{"compound": "low-density non-crystalline InGaZnO₄ (mass density 5.24 g/cm³)", "system": "O atom (bonded to 3 In and 1 Zn at 2.01 to 2.23 Å), defect-free, melt-quenched sample 4", "method": "HSE06 on r²SCAN geometries", "remark": "such values missed their lab check; a learned potential made the glass", "NQCC C_Q for ¹⁷O [MHz]": 3.36}